Computed values

bilayer of BiTeCl (Te-Bi-Cl from the bottom) in AbC CaB stacking, registry given bottom first, anions in caps
functional: r²SCAN+rVV10
remark: not checked against measurements
energy relative to AbC AbC stacking: 85.52 meV per unit cell
interlayer spacing between the facing atomic planes: 3.884 Å
electrostatic potential step (vacuum above minus below): -1965.0 mV

Ag (Fm-3m, #225), C at a vacancy trap site, relative to the vacancy-free host, C adjacent to 6 Ag, CH₄ as C source and H₂ as by-product
functional: DFT-r2SCAN
remark: not checked against measurements; a site further from the vacancy may bind it more
solution energy (without zero-point energy): 6.21 eV
solution energy (with zero-point energy): 5.62 eV